| Formula | Symmetry | System | Functional | Remark | Result |
|---|---|---|---|---|---|
| NH2* on Ir(111) at an acac precoverage of 3.1 nm⁻² | - | 1.61 nm² cell, acac: acetylacetonate | optB88-vdW//rev-vdW-DF2 | the same calculation in rev-vdW-DF2 missed its lab check on clean surfaces; the layer rearranges into a lower form than its reference; the layer has a lower arrangement that the search missed; the search may have missed a lower arrangement of the layer | formation energy (against NH3(g) and H2(g)) 0.23 eV |
| amorphous InGaZnO4 quenched at 3 K/ps | - | O atom (bonded to 1 In, 1 Ga and 1 Zn; to 1 In and 1 Ga without the defect; 3.05 Å from the defect) at an O vacancy (charge 0; the missing O was bonded to 2 In, 1 Ga and 1 Zn; nearest metals Ga at 1.5 Å, Zn at 1.8 Å, In at 2.0 Å, In at 2.5 Å and Zn at 3.3 Å) | DFT (r2SCAN) | not checked against measurements; a learned potential made the glass; with the core hole its sign may differ | initial-state O 1s binding-energy shift (relative to its element's mean in the defect-free film) -0.50 eV; initial-state O 1s binding-energy shift (relative to the same atom without the defect) 0.15 eV |
| Si(111) with one H bonded to every outermost Si atom | - | etch step (*Si)2SiF2 + H2O(g) → (*Si)SiF2(OH) + *SiH (H2O breaking the Si-Si back bond; once the site has reacted with 1 HF), lateral cell area of 1.15 nm² | ωB97M-V//r2SCAN+rVV10 | r2SCAN+rVV10 missed its lab check on barriers | activation barrier (from the adsorbed state) 1.35 eV; transition-state energy (relative to the separated reactants) 1.13 eV; reverse barrier 2.00 eV; overall barrier (largest rise from any state to a later one) 1.35 eV |
| Al in place of one Nb atom 1.2 Å below the Si-terminated NbSi2(10-12) surface | - | - | RPBE on rescaled rev-vdW-DF2 geometries | the same calculation in rev-vdW-DF2 missed its lab check on pure metals | substitution energy (Al taken from solid Al, Nb returned to solid Nb) 1.57 eV; segregation energy (from the like site 4.1 Å deep, negative if this site is favored) -1.44 eV |
| model native oxide of Mo: a-MoO3, 4.1 OH nm⁻² | - | reaction O-H* + HfCp(NMe2)3 → O-Hf(C5H5)(NMe2)2* + HNMe2 (HfCp(NMe2)3 = (cyclopentadienyl)tris(dimethylamido)hafnium), 1.46 nm² supercell, gas pressure 10 Pa | transition-state theory on HSE06-D3(BJ)//r2SCAN+rVV10 | r2SCAN+rVV10 missed its lab check on sticking probabilities; an electron probably moves on adsorption; an upper limit; its electronic state is in doubt; no saddle was found; one patch of a glass that a learned potential made | log10 of the net rate per site in s⁻¹, ignoring competing reactions (150 °C) 4.1; log10 of the net rate per site in s⁻¹, ignoring competing reactions (250 °C) 4.1; log10 of the net rate per site in s⁻¹, ignoring competing reactions (350 °C) 4.0; log10 of the net rate per site in s⁻¹, ignoring competing reactions (450 °C) 4.0 |
| SiClF3(ads) → SiClF2(ads) + F(ads) on Si-terminated tetragonal WSi2(112) | - | - | harmonic transition-state theory on rev-vdW-DF2 | this method missed its lab check on barriers | log10 of the forward rate constant in s⁻¹ (200 °C) 4.1; log10 of the forward rate constant in s⁻¹ (300 °C) 5.4; log10 of the forward rate constant in s⁻¹ (400 °C) 6.4; log10 of the backward rate constant in s⁻¹ (300 °C, per site at unit coverages) -3.9; log10 of the reaction probability per collision from the gas (300 °C) -8.1 |
| SiH2(NMe2)2 adsorbed on Ru(0001), with a full layer of H in fcc hollows | - | coverage 0.99 per nm², intact | rev-vdW-DF2 | not checked against measurements | adsorption energy (negative if bound) -0.55 eV |
| Ru/Si-terminated CsCl-structured RuSi(110) with adsorbed cyclo[CH(Si)CHCHCHCH] | - | - | RPBE//rev-vdW-DF2 | the same calculation in rev-vdW-DF2 missed its lab check; some starts fell apart, so it may be short-lived | formation energy (against SiH4(g), CH4(g) and H2(g)) 6.83 eV |
| Cu(111) + 1.5 H/nm² (adsorbed on the bare surface) | - | lateral cell area of 0.66 nm² | RPBE//r2SCAN+rVV10 | r2SCAN+rVV10 missed its lab check on level shifts | work function 4.64 eV; change in work function from the unmodified surface -0.02 eV |
| gallium phosphide | No. 216 | substitutional Y on the Ga sublattice at an anti-phase boundary on (110), with an in-plane translation away from the ideal structure, q = 0 | PBEsol on rescaled r2SCAN geometries (VASP) | not checked against measurements; the reference site may not be converged | segregation energy (on the site nearest the fault plane, negative if bound) 0.468 eV; segregation energy (on the lowest site near the fault, negative if bound) -0.269 eV |
| bare TiN(100) surface | - | C atom (in C6H18HfN3; bonded to 3 H and N; one of 6 alike) of the adsorbed product of the step Hf(NMe2)4 → Hf(NMe2)3* + NMe2*, adsorbed at a surface density of 0.86 × 10¹⁴ per cm² | PBEsol ΔSCF on r2SCAN+rVV10 geometries | not checked against measurements; the program warned about the relaxation's electronic state; the product may have lower forms; the hole is probably overscreened in this small cell | core-level C 1s binding-energy shift (relative to C bonded to 3 H and N in gaseous Hf(NMe2)4, after adding the adsorbate-free surface's work function) -1.55 eV |
| unsupported (11-20) nanosheet of 5 cation layers taken from the wurtzite polymorph of ZnO (P6_3mc) | - | bare surfaces | r2SCAN+rVV10 | not checked against measurements; the k-mesh can miss a band edge | ionisation energy (mean of both faces) 6.23 eV; electron affinity (mean of both faces) 4.51 eV; theoretical band gap (counting any surface states) 1.7 eV |
| amorphous HfO2 with 6.7 OH/nm² | - | reaction O-H* + MoCl5 → O-MoCl4* + HCl at a full inhibitor layer of ethanol (bound by EtOH + OH* → C2H5O* + H2O; 5.9 per nm²), 1.19 nm² supercell, gas pressure 10 Pa | transition-state theory on HSE06-D3(BJ)//r2SCAN+rVV10 | not checked against measurements; from a constrained structure, not a true saddle; its electronic state is in doubt; one patch of a glass that a learned potential made; with estimated vibrations | log10 of the net rate per site in s⁻¹, ignoring competing reactions (250 °C) -3.3; log10 of the net rate per site in s⁻¹, ignoring competing reactions (400 °C) -3.0; log10 of the net rate per site in s⁻¹, ignoring competing reactions (550 °C) -2.8 |
| gaseous MoO2(NMe2)2⁺ | - | doublet, cation of: bis(dimethylamido)dioxomolybdenum | ωB97X-D3(BJ) | - | Mo-O distance (center to ligand) 1.671 Å; shortest Mo-N distance (center to ligand) 1.907 Å; longest Mo-N distance (center to ligand) 2.066 Å; N-Mo-N angle 103 degrees; smallest N-Mo-O angle 107 degrees; largest N-Mo-O angle 112 degrees |
| polar Pca2₁ phase of ZrO2 with 6.25 cat.% Ba and compensating vacancies on 3.12% of O sites | - | (111) film, equibiaxial strain 0%, one SQS realization, cell contents Zr30Ba2O62 | r2SCAN+rVV10 | - | volume per cation site 34.53 Å³; mean polar displacement of the anions from their fluorite sites 0.297 Å; mean in-plane stress (positive if tensile) -0.2 GPa |
| HF2⁻-induced Si–Si bond breaking in SiH(OSiH3)(SiH3)–SiH3 in water (cluster model for native silicon oxide) | - | 1 M etchant, 3 more waters treated explicitly, associative channel | ωB97M-V/C-PCM//B3LYP-D4 | this method missed its lab check; rough, as its top isn't a saddle | Gibbs energy barrier at 25 °C (largest rise from the reactants or any minimum reached first) 83.9 kJ/mol; log10 of the Eyring rate per bond in s⁻¹ (25 °C, 1 mol/L of etchant) -1.9 |
| Te-substituted Pca2₁ ZrO2, 6.25% of cation sites | - | fully relaxed, single Zr30Te2O64 SQS | r2SCAN+rVV10 | not checked against measurements | lattice constant a 5.295 Å; lattice constant b 5.076 Å; lattice constant c 5.093 Å |
| the gas-phase dissociative electron attachment e⁻ + tBuBr → tBu + Br⁻ | - | parent molecule: tert-butyl bromide | r2SCAN-D4//ωB97X-D3(BJ) | not checked against measurements | thermochemical threshold energy at 0 K -0.56 eV |
| I⁺ fragment ion production via e⁻ + InClI2 → InClI + I⁺ + 2e⁻ in the gas phase | - | - | ωB97M-V//ωB97X-D3(BJ) | not checked against measurements | thermochemical threshold energy at 0 K 12.85 eV |
| (32-52) twin boundary in hcp Zr | - | - | DFT (r2SCAN) | not checked against measurements; r2SCAN puts another bulk phase lower; a lower structure may exist; may depend on the cell's size | work of separation to the crystal's plain, relaxed faces 3.02 J/m² |
| gas-phase dissociative ionization e⁻ + AlMe2(OEt) → AlMe(OEt) + CH3⁺ + 2 e⁻ | - | - | ωB97M-V//ωB97X-D3(BJ) | not checked against measurements | thermochemical threshold energy at 0 K 13.36 eV |
| polar Pca2₁ phase of ZrO2 with 3.12 cat.% Sr and compensating vacancies on 1.56% of O sites | - | (111) thin film under +1% epitaxial strain, equal biaxial, one Zr31SrO63 SQS supercell, single-domain, Cartesian 1 along the longest lattice vector of the polar cell, 3 along +P with fluorite as the zero of polarization | DFT (r2SCAN) | not checked against measurements | piezoelectric constant e33 -1.31 C/m²; piezoelectric constant e31 -2.09 C/m²; piezoelectric constant e32 -1.98 C/m²; piezoelectric constant e15 -0.39 C/m²; piezoelectric constant e24 0.64 C/m² |
| C out-diffusion at the Si-terminated C54-TiSi2(111) surface | - | axes a < b < c, 1.5 C atoms/nm², from its most stable site 2.15 to 4.3 Å deep to that up to 2.15 Å deep | BEEF-vdW on rescaled rev-vdW-DF2 geometries | not checked against measurements; the clean surface is partly reconstructed | overall barrier (without zero-point energy) 0.48 eV |
| F-43m InAs containing 5.6×10²⁰ cm⁻³ of Mg_In defects (3.12% of In sites) | - | regular array of uncharged dopant atoms, r2SCAN+rVV10-optimized cell of the undoped host, spin-orbit effects omitted | HSE06 on r2SCAN geometries | this method missed its lab check | rise of the absorption edge (undoped host with as many holes in rigid bands) 0.387 eV; optical effective mass (undoped host with as many holes in rigid bands) 0.450 m_e; unscreened plasma energy (undoped host with as many holes in rigid bands) 1.30 eV |